DFT-PBEsol run on ordered Sn₀.₃₇₅Si₀.₆₂₅ (#35) finished: lowest optical-branch frequency at the BZ center (negative for an imaginary mode) = 52.76 cm^-1